Computed values

formula & symmetry & case & method & remark & result \\
\hline
BiSbCl$_{6}$ & - & two-dimensional (2D) nanosheet & PBEsol & - & energy of formation -0.97 eV/atom \\
SnHfSi$_{2}$O$_{8}$ & No. 82 & - & PBE & doubtful: it includes the strain energy of another functional's geometry & energy of formation -2.48 eV/atom \\
CdZnSe2 & P3m1 & on the lattice of CdZnS2 & Stillinger-Weber (force field) & - & lowest optical phonon at the zone centre (negative if imaginary) 93.26 cm⁻¹ \\
In2GaAlO6 & P-6m2 & -2.25% biaxial strain in the (0001) plane & MACE-MPA-0 (machine-learned potential) & - & energy relative to the unstrained cell 11.64 meV/atom; mean in-plane stress, positive in tension -7.449 GPa \\